First-principles data

## monoclinic Hf2WS4Se2 [Cm, monoclinic]
r²SCAN+D3(BJ) results
density of states within about 0.2 eV of the Fermi level: 0.417 states/eV per atom

## monoclinic Ta3NbO10 [Cm, monoclinic], (001) plane strained biaxially by -0.8%
PBEsol results
volume: 13.7 Å³/atom